With r2SCAN ΔSCF, we obtain for the Mg_{B} defect in c-boron nitride (charge -1, atom: B with 4 N at 1.50 to 1.59 Å, 2.6 Å from the defect) (remark: such values missed their lab check, which had only other elements) a core-level B 1s binding-energy shift (relative to the perfect crystal) of -0.73 eV, an initial-state part of the B 1s shift (relative to the perfect crystal) of -0.75 eV and a final-state (screening) part of the B 1s shift (relative to the perfect crystal) of 0.02 eV.
With DFT (r2SCAN), we obtain for Cu segregated at the Σ9 (221)[1-10] symmetric tilt grain boundary in fcc Rh (Γ = 1/0.87 atoms/nm²) (remark: not checked against measurements; the host has moments that may be an artifact) a free-surface segregation energy from a substitutional site in bulk Rh (negative if bound) (solute at its most stable site on either fracture surface) of -0.59 eV.
Calculations on the reaction C4H10O3P* → C4H10O2P* + O* at a full inhibitor layer of butylphosphonic acid (bound by BuPO3H2 → PC4H10O3* + H*; 3.8 per nm²) on bare C54-TiSi2(001) (1.57 nm² cell) with transition-state theory on r2SCAN+rVV10 (remark: this method missed its lab check on layers' densities and losses; a higher saddle may lie on the way; the products may lie far above their lowest places; the slab has a lower form) yield a log10 of the reverse rate constant in s⁻¹ (250 °C) of 0.4.
With DFT (r2SCAN), we obtain for Ru solute atom at the [1-10]-axis Σ11 symmetric tilt CSL boundary on the (113) plane of fcc Cu (one Cu atom replaced by solute per 0.85 nm² of GB, 2.2 Å from the boundary plane) (remark: this method missed its lab check) a segregation energy from a substitutional site in bulk Cu (negative if bound) of 0.04 eV.
Calculations on the ledge along [1-10] on the (110)-oriented surface of cubic elemental tantalum (space group Im-3m, No. 229) (average over 10-fold coordinated Ta atoms (neighbors within 3.41 Å) on the stepped (7 7 -2) surface with 11.5 Å wide terraces and unreconstructed single-layer steps) with DFT-PBEsol yield an outward displacement from the bulk site (normal to the vicinal surface) of -0.10 Å, a mean change in its bond lengths from the bulk of -1.4 % and a centre of its occupied d states (relative to the Fermi level) of -1.56 eV.
With optB88-vdW//rev-vdW-DF2, we obtain for IrCl(CO)3(ad) + SiI3(ad) → Ir(CO)3(ad) + SiClI3(ad) on IrSi(011) (Si termination, b < a < c) (remark: this method puts whole depositions too far uphill) a reaction energy (each species adsorbed separately) of 0.98 eV.
With ωB97M-V//ωB97X-D3(BJ), we obtain for gaseous AlH3(NMe3) (name: trihydrido(trimethylamine)aluminium) a H 1s share of the orbital emptied by vertical ionization of 70 %, a Al 3p share of the orbital emptied by vertical ionization of 25 % and a root-mean-square radius of the orbital emptied by vertical ionization of 1.8 Å.
Calculations on a C atom (in CHF; bonded to H and F, and to 2 Ru of the surface) of reacted CF (turned into CHF (with H from the slab, on Ru)) on H_fcc/Ru(0001) at θ_H = 1 (θ = 0.99 nm⁻²) with r2SCAN+rVV10 (remark: other products may be lower) yield a bond length C-H of 1.09 Å, a bond length C-F of 1.40 Å, a bond length C-Ru (to the surface) of 2.06 Å and a height above the adsorbate-free surface's top heavy atom of 1.7 Å.
Calculations on the reaction Ir(EtCp)(chd)* → Ir(chd)* + (EtCp)* on Ir(111) (chd: 1,3-cyclohexadiene) with rev-vdW-DF2 (remark: DFT didn't follow the whole path; the saddle is mainly another motion than the bond's breaking) yield a Ir-C distance in the transition state (breaking bond) of 2.13 Å, a magnitude of the transition state's imaginary frequency (rigid slab) of 33 cm-1, a net Bader charge on the adsorbate in the transition state of 0.13 e and a zero-point correction to the forward barrier of -0.13 eV.
Calculations on an O atom (neighbours Zn at 2.02 Å (which has 4 O), In at 2.18 Å (6 O), In at 2.19 Å (5 O), In at 2.23 Å (6 O); 2.67 Å from the defect) at interstitial H (charge -1; as H on metal; nearest metals Zn at 1.7 Å, Zn at 1.8 Å, In at 2.2 Å, Zn at 3.3 Å and Zn at 3.3 Å) in a-InZnO (In:Zn = 1:1) with DFT (r2SCAN) (remark: not checked against measurements; a learned potential made the glass; usually not the lowest form at this charge; includes a lasting rearrangement of the glass; without the cell's charged background, about 0.2 eV higher per unit of positive charge; with the core hole its sign may differ) yield an initial-state O 1s binding-energy shift (relative to its element's mean in the defect-free film) of -0.56 eV and an initial-state O 1s binding-energy shift (relative to the same atom without the defect) of -0.48 eV.
With hybrid DFT (HSE06), we obtain for the •Ga≡N3 defect near the SiO2/GaN(1-100) interface (0.7 Å into the GaN from interface 1, total charge 0, reaction: Ga• + H2 → Ga-H + H) (remark: one path at one site in one model; the end was held apart, and is no minimum; a doubtful saddle; no saddle lies above both ends; not checked against measurements) a reverse barrier of 0.00 eV.
With r2SCAN+rVV10, we obtain for single Ga atom on free-standing monolayer 1H-MoS2 with a V_MoS6 vacancy complex (one Mo and its six S neighbours missing) (remark: not checked against measurements; the empty opening is metastable; the atom falls into the opening, which then holds it; leaving the opening costs more) a barrier to pass through the sheet from where it lands of 0.00 eV.
Calculations on zeta′-Au5Sn (structure optimized with r2SCAN) with HSE06 + Boltzmann transport with a constant relaxation time (remark: the same calculation in r2SCAN missed its lab check on Hall coefficients for a constant mean free path; the mean Hall coefficient's sign depends on the scattering that is assumed) yield an ordinary weak-field Hall coefficient at 295 K (negative if electron-like) (field along a) of -0.728 ×10⁻¹⁰ m³/C, an ordinary weak-field Hall coefficient at 295 K (negative if electron-like) (field along c) of 0.782 ×10⁻¹⁰ m³/C and an ordinary weak-field Hall coefficient at 295 K (negative if electron-like) (averaged over directions) of -0.225 ×10⁻¹⁰ m³/C.
Calculations on an O atom (bonded to 2 In and 1 Zn; 3.31 Å from the defect) at an O vacancy (charge 0; the missing O was bonded to 1 Ga and 2 Zn; nearest metals Ga at 1.4 Å, Zn at 1.6 Å, Zn at 2.4 Å, Zn at 3.2 Å and In at 3.5 Å) in low-density amorphous InGaZnO4 (5.24 g/cm³) with HSE06 on r2SCAN geometries (remark: such values missed their lab check; a learned potential made the glass) yield a quadrupole coupling C_Q of ¹⁷O of 5.86 MHz.
Calculations on a C atom (bonded to 3 H and C; one of 6 alike) of gaseous 1,4-di-tert-butyl-1,4-diazabutadiene (tBu-dad) (free molecule) with r2SCAN ΔSCF on r2SCAN+rVV10 geometries yield a core-level C 1s binding energy (from the vacuum level, calibrated to one measured line) of 290.19 eV, a core-level C 1s binding-energy shift (relative to C bonded to 4 H in gaseous CH4) of -0.65 eV, an initial-state part of the C 1s shift (relative to C bonded to 4 H in gaseous CH4) of 0.26 eV and a final-state (screening) part of the C 1s shift (relative to C bonded to 4 H in gaseous CH4) of -0.91 eV.
With ωB97M-V/C-PCM//B3LYP-D4, we obtain for Si–Si scission by H2O(l) at SiH2-Si in a Si(100) cluster model (edge site, H-terminated Si10 cage) (adduct-free direct route in pure H₂O, 3 explicit waters in addition to the reactants) (remark: this method missed its lab check; no saddle was found, so a constrained structure stands in for it) a Gibbs energy of the first transition state relative to the separated reactants (Si-O forms, Si-Si breaks and 2 H transfers, 25 °C) of 133.6 kJ/mol.
Calculations on the etch step (*Si)SiF3 + F(g) → *Si• + SiF4(g) (F• breaking the last Si-Si back bond; once the site has reacted with 2 HF) on Si(111) with one H on each top Si atom (1.15 nm² surface cell) with r2SCAN+rVV10 (remark: not checked against measurements) yield a reaction energy (from the separated reactants to the separated products) of -4.59 eV.
Calculations on the band of the torsion of OH bonded to Ga (the 4th highest in wavenumber of 4 such; one mode per cell) on GaN(0001) with Ga on-top site coverages θ(OH) = 0.75 and θ(H2O) = 0.25 (cell area 1.0 nm²) with r2SCAN+rVV10 (remark: the slab has an unscreened polarization field) yield a harmonic wavenumber of 404 cm-1 and a harmonic wavenumber with D in place of H of 312 cm-1.
Calculations on wurtzite GaN with Sc on 25% of the cation sites ((0001) film at +1% biaxial strain, one quasi-random Ga36Sc12N48 cell) with DFT (LDA) (remark: not checked against measurements) yield an electromechanical coupling kt² of 10.8 %.
Calculations on an isolated neutral Mg–Ba atom pair (lowest-lying state found, central collision (b = 0), energy in the centre-of-mass frame) with scalar-relativistic r2SCAN (remark: not checked against measurements) yield a distance of closest approach (at 1 eV) of 2.554 Å, a distance of closest approach (at 3 eV) of 2.188 Å, a distance of closest approach (at 10 eV) of 1.786 Å, a distance of closest approach (at 30 eV) of 1.444 Å, a distance of closest approach (at 100 eV) of 1.064 Å and a distance of closest approach (at 300 eV) of 0.786 Å.
Calculations on an O atom (bonded to 1 In, 1 Ga and 1 Zn; 3.28 Å from the defect) at an O vacancy holding two H (charge 0; as two H on metals; the missing O was bonded to 2 In and 1 Zn; nearest metals In at 2.0 Å, Zn at 2.3 Å, In at 2.4 Å, Ga at 2.8 Å and Ga at 3.4 Å) in amorphous In-Ga-Zn oxide (In:Ga:Zn = 3:2:1) with DFT (r2SCAN) (remark: not checked against measurements; a learned potential made the glass; with the core hole its sign may differ) yield an initial-state O 1s binding-energy shift (relative to its element's mean in the defect-free film) of -0.20 eV and an initial-state O 1s binding-energy shift (relative to the same atom without the defect) of 0.20 eV.
Calculations on an isolated neutral F–Sb atom pair (lowest-lying state found, central collision (b = 0), energy in the centre-of-mass frame) with scalar-relativistic r2SCAN (remark: not checked against measurements) yield a distance of closest approach (at 1 eV) of 1.480 Å, a distance of closest approach (at 3 eV) of 1.432 Å, a distance of closest approach (at 10 eV) of 1.321 Å, a distance of closest approach (at 30 eV) of 1.163 Å, a distance of closest approach (at 100 eV) of 0.942 Å and a distance of closest approach (at 300 eV) of 0.704 Å.
With ωB97M-V//PBE0-D3(BJ), we obtain for the gas-phase reaction Hf(OH)(OMe)3 → Hf(OH)(OMe)2 + OMe (remark: not checked against measurements) a bond dissociation enthalpy at 298 K of 482.7 kJ/mol, a Gibbs energy of reaction at 298 K and 1 bar of 434 kJ/mol, a Gibbs energy of reaction at 500 K and 1 bar of 397 kJ/mol and a Gibbs energy of reaction at 700 K and 1 bar of 360 kJ/mol.
With optB88-vdW//rev-vdW-DF2, we obtain for scission of surface-bound CHNH into surface-bound CH and NH on Co(0001) (remark: the same calculation in rev-vdW-DF2 missed its lab check; the saddle has no imaginary mode on a rigid slab) an activation barrier from the adsorbed reactant of 0.79 eV.
With hybrid DFT (HSE06), we obtain for the Ta_{i} defect in α-antimony tritelluride a distance from the Ta atom to its nearest neighbour, Te (charge +3) of 2.59 Å and a distance from the Ta atom to its nearest neighbour, Te (charge -1) of 2.65 Å.
With HSE06 on r2SCAN+rVV10 geometries, we obtain for zinc blende AlN with Zn on 8.33% of the cation sites and Ti on 8.33% of the cation sites (stress-free, one quasi-random Al40Zn4Ti4N48 cell) (remark: not checked against measurements) an energy relative to the wurtzite phase of 33.3 meV per formula unit.
Calculations on reacted C2H4 (turned into C2H5 (with H from the slab, on Si)) on H:Si0.5Ge0.5(100)-(2×1) with both atoms of every dimer singly H-terminated (θ = 0.82 nm⁻²) with r2SCAN on r2SCAN+rVV10 geometries (remark: one random arrangement of the alloy; other products may be lower) yield a shift of the vacuum level by the adsorbate (relative to the adsorbate-free surface) of -0.20 eV.
Calculations on a free-standing 2.37 nm thick (111) film of Ag (space group Fm-3m) (10 atomic layers) with RPBE on rescaled r2SCAN geometries (remark: this method missed its lab check on elements' work functions) yield a work function of 4.15 eV.
With r2SCAN+rVV10, we obtain for a freestanding Ga2O3 membrane with (001) faces and 6 cation layers, taken from the β polymorph (C2/m) (Miller indices referred to a 12.2 × 3.0 × 5.8 Å cell, clean surface) (remark: the same calculation in HSE06 missed its lab check; the k-mesh can miss a band edge) an ionisation energy (from the bulk band edge, mean of both faces) of 9.68 eV.
With r2SCAN+rVV10 with HSE06 band edges, we obtain for the Si_{Mo} defect in α-molybdenum(IV) telluride (remark: a charge may not be stable) a highest stable charge of 2 e and a lowest stable charge of -2 e.
With DD-PBE0 on HSE06 geometries, we obtain for the Al_{Si}–O_{i} center in β-trisilicon tetranitride (charge +1, spin 1, about C1 symmetry, nucleus: Si with 4 N at 1.72 to 1.74 Å, 3.49 Å from the atom with the most spin) (remark: the isotropic part lacks core polarization) an isotropic ²⁹Si hyperfine coupling a of 10.7 MHz and an axial ²⁹Si hyperfine coupling b (A∥ = a + 2b) of 0.20 MHz.
Calculations on Mg on Hf's site next to N on O's site in monoclinic HfO2 (space group P21/c) (in its lowest form at each charge) with DFT (r2SCAN) (remark: the supercell may bias an open shell's anisotropy; not checked against measurements) yield a lowest principal value of the elastic dipole (positive if it expands the crystal) (charge +2, Fermi level at the valence band top) of 2.0 eV, a middle principal value of the elastic dipole (positive if it expands the crystal) (charge +2, Fermi level at the valence band top) of 8.7 eV and a highest principal value of the elastic dipole (positive if it expands the crystal) (charge +2, Fermi level at the valence band top) of 10.3 eV.